monoclinic AgAl3 (C2/m, No. 12), (001) surface, 4.8 Å slab by PET-OMAD-S (machine-learned potential) -> surface energy γ 0.9 J/m^2
umangite (Cu3Se2), (100) surface, 9.4 Å slab by PET-OMAD-S (machine-learned potential) -> surface energy γ 1.1 J/m^2
hexagonal CaFCl (P6_3/mmc, No. 194), (11-20) surface, 9.8 Å slab by r2SCAN+rVV10 -> surface energy γ 0.8 J/m^2
rhombohedral NiSnAs2 (R3m, No. 160), (11-20) surface, 8.0 Å slab by PET-OMat-S (machine-learned potential) -> surface energy γ 0.2 J/m^2
tetragonal Au (gold) (I4/mmm, No. 139), (001) surface, 7.2 Å slab by MACE-MPA-0 (machine-learned potential) -> surface energy γ 1.1 J/m^2 [expt.: Au (fcc, Fm-3m): mean surface energy = 1.4 J/m²]
monoclinic CaV2O6 (calcium metavanadate) (C2/m, No. 12), (110) surface, 13.8 Å slab by DFT (r2SCAN) (remark: doubtful: it includes the strain energy of another functional's geometry) -> surface energy γ 0.6 J/m^2
LaAsO3 (P21/m), (001) surface, 12.1 Å film by DFT-PBEsol (remark: doubtful: it includes the strain energy of another functional's geometry) -> surface energy γ 0.6 J/m^2
MnP-type NiSi (Pnma), (100) surface, 10.3 Å film by PET-OMat-S (machine-learned potential) -> surface energy γ 2.0 J/m^2